Computed values

the gas-phase dissociative ionization e⁻ + SiF4(NH3) → SiF4 + NH3⁺ + 2 e⁻ by ωB97M-V//ωB97X-D3(BJ) (remark: not checked against measurements) => thermodynamic threshold energy at 0 K 10.44 eV
amorphous In2O3, O atom (neighbours In at 2.05 Å (which has 6 O), In at 2.07 Å (5 O), In at 2.11 Å (6 O)), defect-free, quenched sample 1, 1 eV broadening, energy scale calibrated to ZnO's measured peak by r2SCAN with half a core hole (remark: such values missed their lab check; a learned potential made the glass) => O K-edge absorption onset at a cross section of 0.25 Mb 531.47 eV, O K-edge XAS centroid (528–548 eV) 538.36 eV, photon energy of the 1st of 3 absorption maxima at the oxygen K edge 533.4 eV, O K-edge absorption peak energy (2nd of 3 peaks) 538.2 eV, O K-edge XANES peak position (peak 3 of 3) 545.8 eV
Al-Re compound Al6Re (No. 63), v_Re by PBEsol + transition-state theory with r2SCAN vibrations (remark: the same calculation in r2SCAN missed its lab check on diffusion in compounds; a lower path may exist; may not be converged with the cell's size) => log10(D_defect,b / cm² s⁻¹) at 300 °C -36.7
a-HfO2, reaction Hf-O + H2 → Hf-H + H-O of one molecule with one Hf-O bond, at one 1.92 Å bond picked for a low transition state, with the attacked Hf bonded to 7 O, and the leaving O to 2 Hf at an angle of 113° to the bond, in the product by r2SCAN+rVV10 (remark: a learned potential made the glass; other bonds change too; the attacked bond doesn't fully break) => QTAIM charge of the attacked Hf center 2.59 e, atoms-in-molecules (AIM) net charge of the leaving oxygen -1.31 e, partial charge (Bader) on the attacking H of the molecule -0.54 e, Bader charge q(H) of the transferred atom 0.64 e
a single Rh adatom at a B step (with a triangular microfacet) of Rh(111) by transition-state theory on PBEsol (remark: the same calculation in r2SCAN+rVV10 missed its lab check on barriers) => terrace diffusion hop rate per path at 25 °C 9.8e+08 s⁻¹, terrace diffusion hop rate per path at 100 °C 4.6e+09 s⁻¹, terrace diffusion hop rate per path at 250 °C 2.7e+10 s⁻¹, terrace diffusion hop rate per path at 400 °C 7.1e+10 s⁻¹
BN (F-43m), extrinsic stacking fault on (111) by PBEsol on r2SCAN geometries (remark: not checked against measurements) => fault energy per unit area 157 mJ/m²
Si(100)-(2×1), with one H on each dimer atom, Sn atom (in C6H18N3Sn; bonded to 3 N, and to Si of the surface) of reacted Sn(NMe2)4 (split into C6H18N3Sn (on Si) and C2H6N (on Si)), coverage 0.85 per nm² by HSE06 ΔSCF on r2SCAN+rVV10 geometries (remark: not checked against measurements; other products may be lower) => core-level Sn 3d5/2 binding-energy shift (relative to Sn bonded to 4 N in gaseous Sn(NMe2)4) -1.14 eV
zincblende GeSi (No. 216), O_Ge by DD-RSH-CAM (remark: a less sure level) => trap level E_t − E_v (0/-1) 0.50 eV, trap depth E_c − E_t (0/-1) 0.51 eV